First-principles data

crystal; space group; system; functional; remark; result
KSrBiBr₆; No. 149; -; hybrid DFT (HSE06); -; "theoretical lowest direct bandgap 4.517 eV; G_VRH 4.19 GPa; E_VRH 11.09 GPa; elastic stiffness constant C11 21.78 GPa; elastic stiffness constant C12 12.40 GPa; elastic stiffness constant C13 6.85 GPa"
Pt₄Cu; No. 87; -; optB86b-vdW; -; near-Fermi-level density of states (DOS, window half-width ≈ 0.2 eV) 1.297 states/eV per atom
Rb2Li2ThO4; C2/m; -; DFT (r2SCAN); doubtful; hole eff. mass (directional harmonic avg.) 3.258 m₀
ScNbCo₄; No. 216; -; rMS-RPBEl; -; near-Fermi-level density of states (DOS, window half-width ≈ 0.2 eV) 1.273 states/eV per atom
Hf6TaNbAl4; C2/m; -; hybrid DFT (HSE06); -; "near-Fermi-level density of states (DOS, window half-width ≈ 0.4 eV) 0.639 states/eV per atom; energy relative to the composition-weighted average of Hf₃NbAl₂ and Hf₃TaAl₂ in their P3̄m1 forms 0.897 meV per atom"
Pt₃TeSSe₄; No. 8; -; DFT-LDA; -; near-Fermi-level density of states (DOS, window half-width ≈ 0.4 eV) 0.291 states/eV per atom
Xe; No. 194; -; r2SCAN+D3(BJ); -; lowest zone-center optical phonon frequency (negative if imaginary) 19.67 1/cm
LuAl; Pm-3m; +1.6% uniaxial strain along [001], other dimensions held; DFT (PBEsol); without LO-TO splitting; highest Γ-point phonon frequency 234 1/cm